DFT results

Calculations on MgAl₂SnO₆ in P-3m1, No. 164 (at a pressure of 6 GPa) with HSE06+D3 yield a theoretical VBM–CBM gap of 1.70 eV.
With TASK, we obtain for ZrPt2S2Se4 in Cm a theoretical VBM–CBM gap of 1.11 eV.